{"formula": "tetradymite Bi2Te2S", "case": "Er dopant on a Bi site, 1 of 14 replaced", "xc": "r2SCAN+D3(BJ)", "theoretical HOMO-LUMO energy gap ΔE_HL [eV]": 0.579}
{"formula": "rhombohedral MoWSSe3", "sg": "R3m", "case": "neutral W vacancy defect, supercell size: 24 atoms", "xc": "HSE06+D3(BJ)", "remark": "doubtful: the moment doesn't fit the electron count, so bands are partly filled on this k-mesh", "theoretical HOMO-LUMO energy gap ΔE_HL [eV]": 0.000, "M_tot per cell [μ_B]": 1.5, "largest local magnetic moment (spin contribution) [μ_B]": 0.132}
{"formula": "Sb2Te3", "sg": "Fdd2", "case": "Sn substituting for Sb, 1 in 12", "xc": "r2SCAN-L", "theoretical HOMO-LUMO energy gap ΔE_HL [eV]": 0.000}
{"formula": "trigonal MoW3S6Te2", "sg": "P3m1", "case": "neutral Te vacancy defect (next to 3 W), supercell size: 36 atoms", "xc": "HSE06+D3(BJ)", "theoretical HOMO-LUMO energy gap ΔE_HL [eV]": 0.054}
{"formula": "orthorhombic Pd3MgO6", "sg": "Cmmm", "case": "Au dopant on a Pd site (6-fold site), 1 of 12 replaced", "xc": "HSE06", "theoretical HOMO-LUMO energy gap ΔE_HL [eV]": 0.952, "M_tot per cell [μ_B]": 1, "largest local magnetic moment (spin contribution) [μ_B]": 0.360}
{"formula": "monoclinic Ga4In8B4As15N", "sg": "Cm", "xc": "B3LYP", "theoretical HOMO-LUMO energy gap ΔE_HL [eV]": 0.123}
{"formula": "vysotskite (PdS)", "sg": "P42/m", "case": "Cd dopant on a Pd site (site 2 of 3), 1 of 16 replaced", "xc": "optB88-vdW", "theoretical HOMO-LUMO energy gap ΔE_HL [eV]": 0.000}
{"formula": "trigonal BiSb5Se2Te7", "sg": "P3m1", "case": "P dopant on a Se site (3-fold site), 1 of 6 replaced", "xc": "rVV10", "theoretical HOMO-LUMO energy gap ΔE_HL [eV]": 0.000}
{"formula": "perovskite ZnGeO3", "sg": "Pnma", "case": "Ag dopant on a Ge site, 1 of 8 replaced", "xc": "B3LYP", "theoretical HOMO-LUMO energy gap ΔE_HL [eV]": 1.882, "M_tot per cell [μ_B]": 1, "largest local magnetic moment (spin contribution) [μ_B]": 0.323}
{"formula": "InAs", "case": "Zr dopant on an In site, 1 of 27 replaced", "xc": "optB88-vdW", "theoretical HOMO-LUMO energy gap ΔE_HL [eV]": 0.000}
{"formula": "tetragonal InTiHf2N", "sg": "P4/mmm", "case": "neutral O in an interstitial position, supercell size: 30 atoms", "xc": "AM05", "theoretical HOMO-LUMO energy gap ΔE_HL [eV]": 0.000}
{"formula": "monoclinic AlGa5N4As2", "sg": "Cm", "case": "Sb dopant on a N site (site 2 of 4), 1 of 12 replaced", "xc": "r2SCAN+D3(BJ)-ATM", "theoretical HOMO-LUMO energy gap ΔE_HL [eV]": 0.000}